With DFT-r2SCAN, we obtain for an O atom (bonded to 2 In and 2 Zn; to 1 In and 2 Zn without the defect; 3.78 Å from the defect) at interstitial H (charge -1; as a hydroxyl; nearest metals Ga at 2.5 Å, Zn at 2.7 Å, In at 2.8 Å, In at 3.1 Å and In at 3.1 Å) in InGaZnO4 (amorphous, low density, 4.75 g/cm³) (remark: not checked against measurements; a learned potential made the glass; metals trap two of the electrons, and in HSE06 such forms are almost never as stable as charge +1; includes a lasting rearrangement of the glass; without the cell's charged background, about 0.2 eV higher per unit of positive charge; with the core hole its sign may differ) an O 1s XPS binding energy shift (initial-state approximation) referenced to the mean of all O sites in the defect-free film of 0.04 eV and an O 1s BE shift (initial state only, same atom, defective minus pristine) of 0.27 eV.